DFT results

1. Ag2NiSn (Pmn21), (100) surface, 6.8 Å film: vdW-DF-C09 (remark: doubtful: it includes the strain energy of another functional's geometry) surface energy per unit area 1.26 J/m^2
2. GeO₄Ti (No. 88), (001) facet, 5.1 Å slab: LDA (remark: doubtful: it includes the strain energy of another functional's geometry) surface energy per unit area 1.01 J/m^2
3. fluorite-type Al₂Cu, (110) facet, 8.2 Å slab: r²SCAN surface energy per unit area 1.48 J/m^2
4. Ag₃Sn (No. 59), (100) facet, 9.6 Å slab: GGA-PBE (remark: doubtful: it includes the strain energy of another functional's geometry) surface energy per unit area 0.48 J/m^2
5. chalcopyrite-type zinc germanium phosphide, (110) facet, 5.8 Å slab: GGA-PBE surface energy per unit area 0.77 J/m^2
6. CuHf₂Ni (No. 38), (010) facet, 6.4 Å slab: CHGNet 0.3.0 (machine-learned potential) surface energy per unit area 1.39 J/m^2
7. NiTi (No. 11), (010) facet, 6.0 Å slab: CHGNet 0.3.0 (machine-learned potential) surface energy per unit area 1.33 J/m^2
8. β-NNbO, (010) facet, 10.0 Å slab: GGA-PBEsol surface energy per unit area 2.93 J/m^2
9. N₂ScY (No. 123), (110) facet, 9.5 Å slab: GGA-PBE surface energy per unit area 0.90 J/m^2
10. ordered In₀.₅Al₀.₅P (No. 115), (100) facet, 6.0 Å slab: PET-OMat-S+D3(BJ) (machine-learned potential) surface energy per unit area 0.99 J/m^2
11. AgAl₂Ti (No. 123), (110) facet, 6.1 Å slab: r²SCAN+D3(BJ)-ATM surface energy per unit area 1.71 J/m^2
12. AlSb (aluminum antimonide) (No. 63), (110) facet, 16.7 Å slab: GGA-PBE (remark: doubtful: it includes the strain energy of another functional's geometry) surface energy per unit area 0.31 J/m^2
13. perovskite barium zirconium sulfide, (100) facet, 10.8 Å slab: PET-OMat-S (machine-learned potential) surface energy per unit area 0.47 J/m^2
14. ZnSnO₃ (zinc metastannate) (No. 12), (001) facet, 22.9 Å slab: r²SCAN (remark: doubtful: it includes the strain energy of another functional's geometry) surface energy per unit area 1.02 J/m^2
15. In2GaP3 (Imm2), (100) surface, 8.0 Å film: PET-OMAD-S (machine-learned potential) surface energy per unit area 0.72 J/m^2
16. C40 vanadium disilicide (No. 180), (0001) facet, 10.5 Å slab: LDA (remark: doubtful: it includes the strain energy of another functional's geometry) surface energy per unit area 2.50 J/m^2
17. pyrite-type RuS2 (Pa-3), (001) surface, 5.6 Å film: SevenNet-0 (machine-learned potential) surface energy per unit area 0.53 J/m^2
18. pyrite-type platinum diantimonide (No. 205), (001) facet, 13.1 Å slab: LDA (remark: doubtful: it includes the strain energy of another functional's geometry) surface energy per unit area 0.93 J/m^2
19. α-tungsten diphosphide, (100) facet, 14.8 Å slab: PW91 (remark: doubtful: it includes the strain energy of another functional's geometry) surface energy per unit area 1.55 J/m^2
20. layered lithium cobalt oxide (No. 166), (11-20) facet, 7.0 Å slab: GGA-PBEsol surface energy per unit area 2.41 J/m^2
21. L10 AuPd, (110) facet, 8.0 Å slab: EAM (force field) surface energy per unit area 1.32 J/m^2
22. rock salt hafnium nitride (No. 225), (110) facet, 6.4 Å slab: GGA-PBE (remark: doubtful: it includes the strain energy of another functional's geometry) surface energy per unit area 2.82 J/m^2
23. WNbO4 (Cmmm), (010) surface, 3.5 Å film: GGA-PBEsol surface energy per unit area 1.44 J/m^2
24. BaRhAgAs2 (I-4m2), (100) surface, 6.7 Å film: GGA-PBEsol (remark: doubtful: it includes the strain energy of another functional's geometry) surface energy per unit area 0.69 J/m^2
25. Al₂NbNi (No. 119), (100) facet, 5.7 Å slab: PET-OMat-S (machine-learned potential) surface energy per unit area 1.80 J/m^2
26. IrO₄Rh (No. 65), (100) facet, 12.8 Å slab: r²SCAN (remark: doubtful: it includes the strain energy of another functional's geometry) surface energy per unit area 1.87 J/m^2
27. Rh2O3(II)-type alumina, (010) facet, 4.8 Å slab: PBE+D3(BJ) (remark: doubtful: it includes the strain energy of another functional's geometry) surface energy per unit area 2.28 J/m^2 [measured: Al2O3 (phase not stated): mean surface energy 0.905 J/m² (face)]
28. Sn2CGe (R3m), (11-20) surface, 3.9 Å film: LDA surface energy per unit area 0.65 J/m^2
29. Ge₂ScV (No. 31), (100) facet, 5.6 Å slab: GGA-PBEsol (remark: doubtful: it includes the strain energy of another functional's geometry) surface energy per unit area 1.40 J/m^2
30. ordered Ta₀.₅Nb₀.₅Se₄ (No. 89), (100) facet, 11.8 Å slab: GGA-PBEsol surface energy per unit area 0.17 J/m^2
31. Nb₃Si₈W (No. 71), (010) facet, 12.2 Å slab: GGA-PBE surface energy per unit area 1.92 J/m^2
32. CoPW (No. 62), (001) facet, 6.7 Å slab: r²SCAN surface energy per unit area 2.59 J/m^2